Calculated properties

Formula & Symmetry & Case & Theory & Remark & Result \\
\hline
hcp Co & - & +1.6% isotropic strain within the (0001) plane & PET-OMat-S (machine-learned potential) & - & strain energy per atom 6.136 meV per atom; avg. in-plane stress (+ = tension) 5.579 GPa \\
orthorhombic NiGe & Pnma & +1% isotropic strain within the (001) plane & PBE & doubtful & strain energy per atom 1.885 meV per atom \\
emplectite CuBiS$_{2}$ & - & uniaxial strain ∥ [100]: -3% & PET-OMAD-S (machine-learned potential) & - & strain energy per atom 4.317 meV per atom; stress along the uniaxial loading direction (positive for tension) -1.786 GPa \\
GaAl$_{3}$N$_{4}$ (gallium aluminum nitride) & Cm & -1.2% isotropic strain within the (001) plane & PBEsol & - & strain energy per atom 3.862 meV per atom; avg. in-plane stress (+ = tension) -4.772 GPa \\
SiSn & R3m & -0.5% isotropic strain within the (0001) plane & PBE & doubtful & strain energy per atom 0.547 meV per atom \\
InFe$_{3}$O$_{6}$ (indium iron oxide) & R3 & +3% biaxial strain in (0001), no Poisson relaxation & PET-OMat-S (machine-learned potential) & - & strain energy per atom 25.93 meV per atom; avg. in-plane stress (+ = tension) 11.55 GPa \\
Co$_{4}$GeSi$_{3}$ & R3 & +1% isotropic strain within the (0001) plane & r²SCAN & - & strain energy per atom 2.778 meV per atom; avg. in-plane stress (+ = tension) 4.094 GPa \\
BSb & - & sheet, isotropic in-plane strain of +1% & r²SCAN & - & strain energy per atom 4.429 meV per atom; avg. in-plane σ$_{2D}$ (tension > 0) 1.294 N/m \\
Pb$_{2}$ZrTiO$_{6}$ (lead zirconium titanium oxide) & Pmm2 & -2.25% biaxial strain in (100), no Poisson relaxation & PBE & - & strain energy per atom 12.18 meV per atom; avg. in-plane stress (+ = tension) -6.378 GPa \\
Pb$_{3}$ZrTi$_{2}$O$_{9}$ (lead zirconium titanium oxide) & P4mm & -0.75% isotropic strain within the (001) plane & SevenNet-l3i5 (machine-learned potential) & - & strain energy per atom 0.552 meV per atom; avg. in-plane stress (+ = tension) -0.842 GPa \\
Ti$_{2}$Sn$_{3}$S$_{10}$ (titanium tin sulfide) & C2/m & uniaxial strain ∥ [010]: +1.5% & PBE+D3(BJ) & - & strain energy per atom 1.734 meV per atom; stress along the uniaxial loading direction (positive for tension) 1.816 GPa \\
In3GaP4 & P-43m & -1% uniaxial strain along [111] & PET-MAD-S 1.6 (machine-learned potential) & - & strain energy per atom 0.937 meV per atom; stress along the uniaxial loading direction (positive for tension) -1.194 GPa \\